Computed values

* orthorhombic NbZrO4F (space group P222_1), Cl-for-O substitution (Cl(O)) (next to 1 Nb), site fraction 1/16: vdW-DF-cx (remark: doubtful: it includes the strain energy of another functional's geometry) substitution energy 2.4 eV
* triclinic PtTeSe3S (space group P1): r2SCAN+rVV10 energy of formation -0.2 eV/atom
* tetragonal Al2Ir2Mn2VTa (space group P-4m2), neutral antisite Mn on the vanadium sublattice (Mn(V)), 32-site supercell, all Δμ = 0 relative to the elemental phases: SCAN+rVV10 (remark: doubtful: it includes the strain energy of another functional's geometry) defect formation energy 0.9 eV
* trigonal Co7Rh2Ir5 (space group P3m1): MACE-MPA-0 (machine-learned potential) shear modulus (Hill average) 129.5 GPa, Young's modulus (Hill average) 335.7 GPa, elastic constant C11 516.6 GPa, elastic constant C12 204.1 GPa, elastic constant C13 156.2 GPa, elastic constant C33 427.8 GPa
* orthorhombic Si6C5Ge (space group C222), neutral vacant Si site (Va(Si)) (4-fold site), 48-site supercell, all Δμ = 0 relative to the elemental phases: r2SCAN+D3(BJ) (remark: doubtful: the cell isn't fully relaxed) defect formation energy 6.0 eV
* monoclinic Zr2SSeTe2 (space group Pm), sheet, 1 monolayer: HSE06+D3(BJ) theoretical band gap 0.3 eV
* M-type gadolinium tantalate (space group C2/c), La-for-Ta substitution (La(Ta)), site fraction 1/4: HSE06 theoretical widest gap near the Fermi level 3.352 eV, theoretical gap between filled and empty levels 1.868 eV, net spin moment of the cell 26 μB, largest spin moment on one atom 6.930 μB
* Ba5Ga (space group P4/mmm): PET-MAD-S 1.6 (machine-learned potential) elastic constant C44 7.88 GPa, Poisson's ratio (Hill average) 0.215, longitudinal speed of sound in a polycrystal 2.285 km/s, transverse speed of sound in a polycrystal 1.376 km/s, elastic Debye temperature 121.3 K